We ran rVV10 on orthorhombic C₂H₆Br₅SeTa (#36) (remark: doubtful) and found that its conduction-band effective mass is 3.84 m_0.
When CO2 (Pa-3) (-1.5% uniaxial strain along [110]) is calculated with r2SCAN+rVV10, the conduction-band effective mass is 0.71 m_0.
We ran r2SCAN+D3(BJ) on triclinic C₈H₁₂O₄ (#2) (at 8 GPa) and found that its conduction-band effective mass is 2.61 m_0.
We ran HSE06 hybrid DFT on monoclinic Pb₅SrTe₆ (#12) (-1.5% (001) biaxial strain) and found that its conduction-band effective mass is 0.16 m_0.